First-principles data

Mg-Pt-Pd-Al compound MgPtPdAl in F-43m, #216, (110)-oriented surface, film 8.7 angstroms in thickness by r2SCAN -> surface energy σ 1.23 J/m2
magnesium zirconium titanium oxide (MgZrTiO5) in C2/m, #12, (001)-oriented surface, film 10.2 angstroms in thickness by WC (remark: doubtful: it includes the strain energy of another functional's geometry) -> surface energy σ 1.62 J/m2
W-Pt-Ni compound WPt2Ni in I4/mmm, #139, (100)-oriented surface, film 9.5 angstroms in thickness by LDA (remark: doubtful: it includes the strain energy of another functional's geometry) -> surface energy σ 3.30 J/m2
La3P2S in P-3m1, (11-20) surface, 8.4 Å film by TM (remark: doubtful: it includes the strain energy of another functional's geometry) -> surface energy σ 1.33 J/m2
MnGa2O4 (manganese gallium oxide) in C2/m, #12, (010)-oriented surface, film 7.5 angstroms in thickness by BEEF-vdW (remark: not the ground state; doubtful: it includes the strain energy of another functional's geometry) -> surface energy σ 1.11 J/m2
tantalum cobalt phosphide (Ta4CoP) in P4/mcc, #124, (101)-oriented surface, film 7.7 angstroms in thickness by PBEsol -> surface energy σ 2.80 J/m2
Au-Ag-In compound Au6Ag5In in Immm, #71, (001)-oriented surface, film 6.1 angstroms in thickness by PET-MAD-S 1.6 (machine-learned potential) -> surface energy σ 1.07 J/m2
Sc-Ru-Co compound Sc3Ru2Co in P4/mmm, #123, (110)-oriented surface, film 8.9 angstroms in thickness by MACE-MPA-0 (machine-learned potential) -> surface energy σ 1.75 J/m2
Y-Au compound YAu2 in I4/mmm, #139, (001)-oriented surface, film 13.4 angstroms in thickness by PBEsol -> surface energy σ 1.46 J/m2
MgAgCl3 in P21/m, (001) surface, 17.7 Å film by BEEF-vdW (remark: doubtful: it includes the strain energy of another functional's geometry) -> surface energy σ 0.11 J/m2
Mg3Y3CuZn2 in P-62m, (10-10) surface, 12.8 Å film by r2SCAN+SOC (remark: doubtful: it includes the strain energy of another functional's geometry) -> surface energy σ 1.31 J/m2
Ba-Ni-Sn compound BaNiSn2 in R-3m, #166, (11-20)-oriented surface, film 6.5 angstroms in thickness by PET-OMat-S (machine-learned potential) -> surface energy σ 0.58 J/m2